{"formula": "In-Ga-Zn oxide (amorphous, 3:1:1 metal atomic ratio)", "case": "In atom (bonded to 6 O at 2.03 to 2.64 Å), defect-free, melt-quenched sample 7", "xc": "LAK on r²SCAN geometries", "remark": "such values missed their lab check, which had only other elements; a learned potential made the glass", "C_Q (e²qQ/h) of ¹¹⁵In [MHz]": 206}
{"formula": "amorphous ternary oxide containing indium and zinc in a mole ratio of 2 to 1", "case": "In atom (bonded to 5 O at 2.05 to 2.18 Å), defect-free, melt-quenched sample 4", "xc": "r²SCAN with semicore states", "remark": "such values missed their lab check, which had only other elements; a learned potential made the glass", "C_Q (e²qQ/h) of ¹¹⁵In [MHz]": -150}
{"formula": "amorphous ternary oxide containing indium and zinc in a mole ratio of 5 to 1", "case": "In atom (bonded to 5 O and 1 H; to 6 O without the defect; 2.32 Å from the defect) at an O vacancy holding two H (charge 0; as two H on metals; the missing O was bonded to 3 In; nearest metals In at 2.0 Å, In at 2.3 Å, In at 2.5 Å, Zn at 2.9 Å and In at 3.4 Å)", "xc": "r2SCAN", "remark": "such values missed their lab check, which had only other elements; a learned potential made the glass", "C_Q (e²qQ/h) of ¹¹⁵In [MHz]": -300, "electric field gradient asymmetry parameter": 0.52}
{"formula": "amorphous In-Zn oxide (In:Zn = 1:2)", "case": "In atom (bonded to 6 O; 2.23 Å from the defect) at an O vacancy with two H 4.3 Å away (charge 0; as two H on metals; the missing O was bonded to 4 In; the metals nearest to the vacant site are In at 2.2 Å, In at 2.7 Å, In at 2.7 Å, In at 2.9 Å and Zn at 3.0 Å)", "xc": "HSE06 on r²SCAN geometries", "remark": "such values missed their lab check, which had only other elements; a learned potential made the glass; includes a lasting rearrangement of the glass", "C_Q (e²qQ/h) of ¹¹⁵In [MHz]": -156}
{"formula": "amorphous ternary oxide containing indium and gallium in a mole ratio of 2 to 1", "case": "In atom (bonded to 6 O at 2.10 to 2.60 Å), defect-free, melt-quenched sample 3", "xc": "r²SCAN with semicore states", "remark": "such values missed their lab check, which had only other elements; a learned potential made the glass", "C_Q (e²qQ/h) of ¹¹⁵In [MHz]": 134}
{"formula": "In-Ga-Zn oxide (amorphous, 4:1:1 metal atomic ratio)", "case": "In atom (neighbours O at 2.09, 2.13, 2.14 and 2.19 Å; H at 1.95 Å; nearest metal In at 3.15 Å; 1.95 Å from the defect) at an O vacancy holding two H (charge +2; as one H on metal and a hydroxyl; the missing O was bonded to 3 In and 1 Zn; nearest metals In at 2.1 Å, In at 2.3 Å, Zn at 2.3 Å, In at 2.6 Å and Ga at 3.3 Å)", "xc": "LAK on r²SCAN geometries", "remark": "such values missed their lab check, which had only other elements; a learned potential made the glass", "C_Q (e²qQ/h) of ¹¹⁵In [MHz]": 281, "electric field gradient asymmetry parameter": 0.42}
{"formula": "amorphous In2O3", "case": "In atom (neighbours O at 2.16, 2.18, 2.19, 2.25, 2.29 and 2.46 Å; H at 2.11 Å; nearest metal In at 3.15 Å; 2.11 Å from the defect) at interstitial H (charge -1; as H on metal; nearest metals In at 2.1 Å, In at 2.2 Å, In at 2.4 Å, In at 2.5 Å and In at 3.2 Å)", "xc": "r2SCAN", "remark": "such values missed their lab check, which had only other elements; a learned potential made the glass; usually not the lowest form at this charge; includes a lasting rearrangement of the glass", "C_Q (e²qQ/h) of ¹¹⁵In [MHz]": 157, "electric field gradient asymmetry parameter": 0.62}
{"formula": "amorphous In-Ga oxide (In:Ga = 3:1)", "case": "In atom (bonded to 6 O at 2.16 to 2.27 Å), defect-free, quenched sample 8", "xc": "LAK on r²SCAN geometries", "remark": "such values missed their lab check, which had only other elements; a learned potential made the glass", "C_Q (e²qQ/h) of ¹¹⁵In [MHz]": 104}
{"formula": "In-Ga-Zn oxide (amorphous, 10:1:1 metal atomic ratio)", "case": "In atom (with a share of the trapped electrons; neighbours O at 2.14, 2.14, 2.17 and 2.20 Å; nearest metal Ga at 2.76 Å; 1.41 Å from the defect) at an O vacancy (charge 0; the missing O was bonded to 2 In, 1 Ga and 1 Zn; nearest metals In at 1.4 Å, Ga at 1.7 Å, In at 2.5 Å, Zn at 2.6 Å and In at 3.5 Å)", "xc": "r2SCAN", "remark": "such values missed their lab check, which had only other elements; a learned potential made the glass; the sign means little, as η is near 1", "C_Q (e²qQ/h) of ¹¹⁵In [MHz]": -63, "electric field gradient asymmetry parameter": 0.62}
{"formula": "amorphous In-Zn oxide (In:Zn = 1:1)", "case": "In atom (bonded to 6 O; 3.81 Å from the defect) at an O vacancy with one H 4.6 Å away (charge -1; as H on metal; the missing O was bonded to 3 In and 1 Zn; the metals nearest to the vacant site are In at 1.7 Å, In at 2.3 Å, In at 2.5 Å, In at 2.5 Å and Zn at 3.5 Å)", "xc": "HSE06 on r²SCAN geometries", "remark": "such values missed their lab check, which had only other elements; a learned potential made the glass; it may ionize in a larger cell; metals trap two of the electrons, and in HSE06 such forms are almost never as stable as charge +1", "C_Q (e²qQ/h) of ¹¹⁵In [MHz]": 240}
{"formula": "In-Ga-Zn oxide (amorphous, 3:2:1 metal atomic ratio)", "case": "In atom (bonded to 5 O at 2.09 to 2.23 Å), defect-free, melt-quenched sample 6", "xc": "r²SCAN with semicore states", "remark": "such values missed their lab check, which had only other elements; a learned potential made the glass", "C_Q (e²qQ/h) of ¹¹⁵In [MHz]": -208}